SrY$_6$OsBr$_{12}$ in R$\bar{3}$, #148 was studied in r2SCAN+rVV10, where its Fermi-level density of states equals 0.22 per eV per atom. Within r²SCAN, La$_4$CO$_3$ in P2/c, #13 is found to have a Fermi-level density of states of 0.31 per eV per atom. Co$_3$Sn$_2$Se$_2$ in R$\bar{3}$m, #166 was studied in r²SCAN, where its Fermi-level density of states equals 0.31 per eV per atom. MnFe$_2$ in I4$_1$/amd, #141 was studied in r²SCAN, where its Fermi-level density of states equals 0.35 per eV per atom. BaSc$_2$As$_2$ in I4/mmm, #139 was studied in r2SCAN+rVV10, where its Fermi-level density of states equals 0.38 per eV per atom. Within r²SCAN, Ta2Pd8Ga in Immm is found to have a Fermi-level density of states of 0.33 per eV per atom. Pd$_7$InSb$_2$P$_2$ in I4/mmm, #139 was studied in r²SCAN, where its Fermi-level density of states equals 0.31 per eV per atom. Within r²SCAN, La$_2$MgGaS$_5$ in Cmc2$_1$, #36 is found to have a Fermi-level density of states of 0.20 per eV per atom. Within r²SCAN, Y2MnNi3Ga4 in P-4m2 is found to have a Fermi-level density of states of 0.61 per eV per atom. Within r2SCAN+rVV10, La$_8$IrPt$_3$Te$_4$ in R$\bar{3}$m, #166 is found to have a Fermi-level density of states of 0.58 per eV per atom. Y2PdCu in P21/m was studied in r²SCAN, where its Fermi-level density of states equals 0.55 per eV per atom. ZrCrB$_4$ in Cmmm, #65 was studied in r²SCAN, where its Fermi-level density of states equals 0.22 per eV per atom.